First-principles data

| Compound | Symmetry | Case | Method | Effective mass of electrons [m0] |
|---|---|---|---|---|
| AlInO3 | R3c | - | DFT-r2SCAN | 0.31 |
| Al2In4AsP5 | P3m1 | - | SCAN | 0.11 |
| Rb3CsSe2 | P-4m2 | - | DFT-PBEsol | 0.31 |
| beta-SrCN2 | R-3m | at 6 GPa | rev-vdW-DF2 | 0.57 |